Simulation summary

When the vapor-phase elimination of atomic Cl from RuCl(OH) to give Ru(OH) is calculated with B2GP-PLYP-D3(BJ)//ωB97X-D3(BJ) (remark: not checked against measurements), the bond cleavage energy at 0 K is 4.19 eV.
When P42/nmc tetragonal HfO2, Er on 6.25% of cation sites, compensating O vacancies on 1.56% of O sites (fully relaxed, single Hf30Er2O63 SQS) is calculated with DFT-LDA (remark: not checked against measurements), the shortest axis of the pseudocubic unit cell is 5.018 angstrom, the intermediate pseudocubic lattice constant is 5.027 angstrom and the longest pseudocubic lattice parameter is 5.082 angstrom.
We ran r²SCAN on an O atom (bonded to 1 Ga and 2 Zn; 3.01 Å from the defect) at an O vacancy holding one H (charge -1; as H on metal; the missing O was bonded to 2 Ga and 1 Zn; nearest metals Ga at 1.8 Å, Ga at 1.9 Å, Zn at 2.4 Å, Zn at 3.1 Å and Zn at 3.3 Å) in low-density a-InGaZnO4 (ρ = 5.24 g/cm³) (remark: not checked against measurements; a learned potential made the glass; metals trap two of the electrons, and in HSE06 such forms are almost never as stable as charge +1; without the cell's charged background, about 0.2 eV higher per unit of positive charge; with the core hole its sign may differ) and found that its O 1s binding energy shift in the initial-state approximation, relative to the O mean in the pristine film is -0.45 eV and its O 1s binding energy shift in the initial-state approximation, relative to the same atom without the defect is -0.12 eV.
When SiCl2I2 adsorbed on Co/Si-terminated CoSi(100) is calculated with optB88-vdW//rev-vdW-DF2 (remark: the same calculation in rev-vdW-DF2 missed its lab check on binding energies; an adsorbed state has a lower form, perhaps behind a barrier), the Gibbs adsorption energy within the harmonic approximation at 200 °C and 10 Pa is -0.13 eV, the Gibbs adsorption energy within the harmonic approximation at 300 °C and 10 Pa is 0.13 eV and the Gibbs adsorption energy within the harmonic approximation at 400 °C and 10 Pa is 0.40 eV.
When the aqueous oxidation of the Si-P bond of SiH2(OH)-PH2 (a cluster model of phosphorus-doped silicon) by HO2⁻ (3 extra explicit H2O, [etchant] = 1 M, multistep oxidation pathway) is calculated with ωB97M-V/C-PCM//B3LYP-D4 (remark: this method missed its lab check), the Gibbs free energy of the reactant complex relative to the separated reactants at 25 °C is -19.0 kJ/mol, the activation free energy from the separated reactants to the first transition state (Si–O bond formation) at 25 °C is 15.2 kJ/mol, the free energy ΔG of the reaction intermediate referenced to infinitely separated reactants (adduct, 25 °C) is -15.0 kJ/mol, the relative Gibbs energy of TS2 at 25 °C (forming P–O, breaking Si–P and O–O, transferring H, separated reactants = 0) is 25.7 kJ/mol and the Gibbs energy ΔG of the post-reactive complex relative to the reactants at infinite separation (25 °C) is -426.8 kJ/mol.
When the reaction Al(C2H5)Br2* → Al(C2H5)Br* + Br* on Al-terminated γ-TiAl(110) is calculated with r2SCAN+rVV10//rev-vdW-DF2 (remark: this method puts whole depositions too far uphill; the slab's lower magnetic state isn't used), the reaction energy with each species adsorbed separately is 0.11 eV.
When HfCl4 adsorbed on a full inhibitor layer of bis(dimethylamino)dimethylsilane (bound by SiMe2(NMe2)2 + H* → SiC4H12N* + C2H7N; 1.8 per nm²) on a-Al2O3 with an OH site density of 7.2 sites/nm² (surface cell area 1.11 nm², p = 10 Pa) is calculated with transition-state theory on optB88-vdW//r2SCAN+rVV10 (remark: not checked against measurements; one patch of a glass that a learned potential made; the slab has a lower form; with estimated vibrations), the log10(equilibrium coverage) of the molecularly adsorbed species at 250 °C, as a fraction of sites and with reactions neglected is -3.2.
When P42/nmc tetragonal HfO2, Mg on 3.12% of cation sites, compensating O vacancies on 1.56% of O sites (εxx = εyy = +3% referred to the polar phase's (111) plane, this phase's own lowest-energy orientation, one SQS realization, Hf31MgO63) is calculated with r2SCAN+rVV10 (remark: this method missed its lab check; the tetragonal cell is distorted, and is tetragonal only on average), the mean static relative permittivity at constant strain is 36.4, the clamped out-of-plane static dielectric constant, with the fourfold axis tilted about 55° from the normal is 23.5, the smallest principal component of the clamped static dielectric tensor is 17.2, the intermediate principal static dielectric constant at constant strain is 24.9 and the ε_max^S (static, largest principal value) is 67.2.
We ran ωB97M-V//ωB97X-D3(BJ) on the gas-phase dissociation ZnMe(iBu)⁺ → ZnMe⁺ + iBu (remark: not checked against measurements) and found that its reaction energy for dissociation at 0 K is 1.91 eV.
When the nitrogen-on-oxygen substitutional defect in amorphous indium-gallium-zinc oxide (In:Ga:Zn molar ratio of 2:2:1) (site: O, original coordination: 4 In (2.10, 2.11, 2.16, 2.65 Å)) is calculated with r²SCAN (remark: a learned potential made the glass; not checked against measurements, and a related check on crystals missed; a single hole may be bound too weakly; one site in one model), the transition level ε(+/0) measured down from the CBM is 0.84 eV, the transition level ε(0/−) measured down from the CBM is 0.97 eV, the transition level ε(+/0) measured from the VBM is 0.43 eV and the transition level ε(0/−) measured from the VBM is 0.30 eV.
When a Ga atom (with a share of the trapped electrons; neighbours O at 1.90, 1.91 and 1.95 Å; nearest metal Zn at 2.36 Å; 3.81 Å from the defect) at an O vacancy holding one H (charge -1; as H on metal; the missing O was bonded to 2 In, 1 Ga and 1 Zn; nearest metals Ga at 1.8 Å, In at 1.9 Å, Zn at 2.6 Å, In at 3.0 Å and Ga at 3.6 Å) in amorphous In-Ga-Zn-O (In:Ga:Zn = 1:3:2) is calculated with r²SCAN (remark: not checked against measurements; a learned potential made the glass; it may ionize in a larger cell; metals trap two of the electrons, and in HSE06 such forms are almost never as stable as charge +1; without the cell's charged background, about 0.2 eV higher per unit of positive charge; with the core hole its sign may differ), the Ga 1s binding energy shift in the initial-state approximation, relative to the Ga mean in the pristine film is -0.69 eV and the Ga 1s binding energy shift in the initial-state approximation, relative to the same atom without the defect is -0.60 eV.
When the reaction OH* + AcOH → OAc* + H2O (AcOH = acetic acid) on hydroxylated monoclinic ZrO2 (-111) surface with a bridging OH density of 4.5 nm⁻² (surface cell area 1.33 nm², p = 10 Pa) is calculated with transition-state theory on ωB97M-V//r2SCAN+rVV10 (remark: r2SCAN+rVV10 missed its lab check on sticking probabilities; an upper limit; no saddle was found), the log10 of the reactive sticking probability at 250 °C is 0.0.
When Ta-doped SnO2 (P42/mnm, 4.17% of Sn sites substituted, 1.1×10²¹ cm⁻³) (periodically repeated neutral dopants, lattice constants fixed at the undoped r2SCAN values, no SOC) is calculated with LAK on r2SCAN geometries (remark: the same calculation in HSE06 missed its lab check), the optical bandgap increase with EF raised rigidly in the undoped host bands to give the same electron count is 1.445 eV, the optical mass for the same number of electrons added to the frozen bands of the undoped host is 0.408 m_e and the unscreened plasma energy Ep for an equal density of conduction electrons in the frozen band structure of the undoped crystal is 1.97 eV.
When the reaction B2H6(g) → BH3* + BH3(g) (dissociative adsorption; one BH3 stays on the C atom) at the two atoms of one dimer (bare Si and bare C) on H-terminated Si(001)-(2×1) except at the reaction site (in-plane supercell area 2.36 nm²) is calculated with r2SCAN+rVV10 (remark: not checked against measurements), the ΔE_ads before reaction (negative if bound) is -0.24 eV.
When an isolated Rh atom adsorbed at the B-type ledge of Ru(0001) (triangular microfacet geometry) is calculated with r2SCAN+rVV10 (remark: the program warned about an electronic state; the slab's magnetism may be an artefact), the E(step foot) − E(terrace) is -0.692 eV.
We ran RPBE on the W adatom on Si-terminated W5Si3-type W5Si3(101) (top atoms shifted to the lowest form found in the cut's own cell) (remark: the same calculation in r2SCAN missed its lab check on pure metals' adatoms; its lowest form is W on Si's site plus Si adatom; a lower path may exist; uses lower magnetic states in which it wasn't relaxed) and found that its energy barrier for migration transverse to [-1-11] from the lowest metastable minimum on the path is 1.80 eV.
We ran G0W0@r2SCAN + r2SCAN relaxation energies on interstitial W in alpha-Ga2O3 (R-3c) (remark: a lower state may be missing; spin-orbit coupling matters here, and is left out; less sure for a partly filled d or f shell; an unsure finite-size correction; a charge may not be stable; the host's gap may be too narrow; not converged with the cell's size; not checked against measurements) and found that its transition level ε(4+/3+) measured from the VBM is 3.24 eV.
When the clean, flat (0001) facet of R-3m-structured CaSi2 with Si termination (cleaved so that the top layer lies 0.95 Å above the next layer, (Si), 1×1 cell) is calculated with r²SCAN (remark: not checked against measurements), the fraction of electrons reflected into a different band is 0.00.
When P42/nmc tetragonal HfO2, Ba on 3.12% of cation sites, compensating O vacancies on 1.56% of O sites (fully relaxed, single Hf31BaO63 SQS) is calculated with r²SCAN (remark: not checked against measurements; the tetragonal cell is distorted, and is tetragonal only on average), the shortest axis of the pseudocubic unit cell is 5.104 angstrom, the intermediate pseudocubic lattice constant is 5.117 angstrom and the longest pseudocubic lattice parameter is 5.143 angstrom.
We ran PBE0-D3(BJ)//ωB97X-D3(BJ) on the gas-phase dissociative electron attachment e⁻ + ZnH(NEtMe) → ZnH + NEtMe⁻ (remark: not checked against measurements) and found that its thermodynamic threshold energy at 0 K is 2.34 eV.
We ran transition-state theory on rev-vdW-DF2//r2SCAN+rVV10 on the etch step (*Si)Si(OH)3 + H2O(g) + NH3(g) → *SiH + NH3(g) + Si(OH)4(g) (H2O breaking the last Si-Si back bond, with NH3 as the proton's relay; once the site has reacted with 2 H2O) on Si(100)-(2×1), with one H on each dimer atom (1.18 nm² cell) (remark: r2SCAN+rVV10 missed its lab check on barriers) and found that its common logarithm of the elementary-step rate constant in s⁻¹ at 25 °C, referenced to the adsorbed state is 1.1, its common logarithm of the elementary-step rate constant in s⁻¹ at 250 °C, referenced to the adsorbed state is 5.5 and its common logarithm of the elementary-step rate constant in s⁻¹ at 600 °C, referenced to the adsorbed state is 7.9.
When gaseous SiBr(NMe2)2 (name: bromobis(dimethylamido)silicon) is calculated with ωB97X-D3(BJ), the zero-point energy is 4.578 eV.
We ran B3LYP-D4/C-PCM with no outer waters on [Cu(CN)4]3− in water (tetrahedral, singlet, ligand bound by 4 C; ligand, in any protonation state: cyanide) and found that its largest harmonic vibrational wave number ν̃ is 2182 cm⁻¹.
We ran r2SCAN+rVV10 on monoclinic (P21/c) HfO2 where Gd and Sc occupy 6.25% and 6.25% of the cation sites and compensating vacancies occupy 3.12% of the O sites (fully relaxed, single Hf28Gd2Sc2O62 SQS) and found that its angle between the a and c axes of the monoclinic cell (β) is 98.9 deg and its unit-cell volume per cation site is 34.70 Å3.